## Fe3Nb2Sn [P6_3/mmc]
r²SCAN results
shear modulus: 70 GPa
Young's modulus of elasticity: 183 GPa

## CoPd2Ti [P4mm]
GGA-PBEsol results
shear modulus: 100 GPa
Young's modulus of elasticity: 259 GPa

## half-Heusler IrSbTi
r²SCAN results
shear modulus: 71 GPa
Young's modulus of elasticity: 187 GPa

## CsCuPoSeTe2 [P2_12_12_1]
r2SCAN+rVV10 results
shear modulus: 10.2 GPa
Young's modulus of elasticity: 26.1 GPa

## TiO2 [C2/c]
r²SCAN results
shear modulus: 26 GPa
Young's modulus of elasticity: 67 GPa
expt.: TiO2 (phase not stated): Young's modulus 283 GPa (298 K, isotropic average from single-crystal elastic constants); TiO2 (rutile, P42/mnm): shear modulus 108.1 GPa (isotropic polycrystalline average)

## Co4Pd4Zn [I4/mmm]
r²SCAN results
shear modulus: 56 GPa
Young's modulus of elasticity: 153 GPa

## Al2MnS5V [Pm]
r²SCAN results
shear modulus: 19 GPa
Young's modulus of elasticity: 47 GPa

## Rh5Ge3 [Pbam]
r²SCAN results
shear modulus: 61 GPa
Young's modulus of elasticity: 165 GPa

## Co4Ga8Li3Ni3 [Cmmm]
GGA-PBEsol results
shear modulus: 60 GPa
Young's modulus of elasticity: 155 GPa

## AcCo2Ni3 [Pmma]
r²SCAN results
shear modulus: 49 GPa
Young's modulus of elasticity: 129 GPa

## FeGe [Cmcm]
r²SCAN results
shear modulus: 51 GPa
Young's modulus of elasticity: 132 GPa

## Al17Fe9Zn [I4mm]
r²SCAN results
shear modulus: 102 GPa
Young's modulus of elasticity: 240 GPa

## InScZn [F-43m]
r²SCAN results
shear modulus: 48 GPa
Young's modulus of elasticity: 119 GPa

## Fe15Ni17 [R-3m]
GGA-PBEsol results
shear modulus: 86 GPa
Young's modulus of elasticity: 227 GPa

## C3NV4 [R-3m]
r²SCAN results
shear modulus: 180 GPa
Young's modulus of elasticity: 456 GPa

## ordered Ta0.6Nb0.4Ir3 [R-3m]
r²SCAN results
shear modulus: 220 GPa
Young's modulus of elasticity: 545 GPa

## FeLa2O6Rh [P2_1/c]
r2SCAN+U results
shear modulus: 70 GPa
Young's modulus of elasticity: 187 GPa

## FeO6OsSr2 [I4/m]
r2SCAN+U results
shear modulus: 78 GPa
Young's modulus of elasticity: 204 GPa

## InPaO4 [C2/c]
r²SCAN results
shear modulus: 68 GPa
Young's modulus of elasticity: 182 GPa

## stannite AZTS
r²SCAN results
shear modulus: 18 GPa
Young's modulus of elasticity: 49 GPa

## Co9Ni3ScSn9Zr8 [P31m]
r²SCAN results
shear modulus: 79 GPa
Young's modulus of elasticity: 196 GPa

## Cu4Ni3Pd5 [P4/mmm]
r²SCAN results
shear modulus: 50 GPa
Young's modulus of elasticity: 139 GPa

## CoCr3CuTe6 [P312]
r²SCAN results
shear modulus: 26 GPa
Young's modulus of elasticity: 68 GPa

## Be2Re [P6/mmm]
r²SCAN results
shear modulus: 173 GPa
Young's modulus of elasticity: 414 GPa

## BaFe2O3(OH)2·9H2O [P-1]
r2SCAN+U+rVV10 results
shear modulus: 12 GPa
Young's modulus of elasticity: 31 GPa

## Na3Cu3O4 [P-1]
r2SCAN+U results
shear modulus: 36 GPa
Young's modulus of elasticity: 92 GPa

## Mn23Si6 [Fm-3m]
r²SCAN results
shear modulus: 62 GPa
Young's modulus of elasticity: 155 GPa

## N2NbTi [R-3m]
r²SCAN results
shear modulus: 167.6 GPa
Young's modulus of elasticity: 426 GPa

## CoGeSr [I4_1md]
r²SCAN results
shear modulus: 30 GPa
Young's modulus of elasticity: 77 GPa

## CoPd2Rh [P-6m2]
r²SCAN results
shear modulus: 76 GPa
Young's modulus of elasticity: 202 GPa

## rhombohedral copper scandium oxide
r²SCAN results
shear modulus: 49 GPa
Young's modulus of elasticity: 133 GPa

## BiIr2O6Pd [Cmmm]
r²SCAN results
shear modulus: 74.9 GPa
Young's modulus of elasticity: 202 GPa